Within optB88-vdW, CaAu2Ag2 (I4/mmm) is found to have a calculated E_g of 0.00 eV.
HP3-SiS2 (+0.8% biaxial strain parallel to (001)) was studied in GW (G0W0 from r2SCAN), where its calculated E_g equals 4.78 eV.